First-principles data

Formula  Space group  Theory  Heat of formation [eV/atom]
tetragonal magnesium manganese(III) oxide  -  r2SCAN+rVV10  -2.40
Mn<sub>5</sub>Ge  Cmmm  r2SCAN  -0.09
Y₂MnC₄  Ibam  r2SCAN  -0.36
Hf<sub>2</sub>Y<sub>2</sub>N<sub>3</sub>  R-3m  r2SCAN  -1.68
Tl<sub>2</sub>Au  I4/mcm  r2SCAN  -0.04
Y<sub>2</sub>Pb<sub>2</sub>O<sub>7</sub>  Fd-3m  r2SCAN  -2.32
HfCs<sub>2</sub>Te<sub>3</sub>O<sub>12</sub>  R-3m  r2SCAN  -1.80
ZnTi<sub>3</sub>N  Cmcm  r2SCAN  -1.00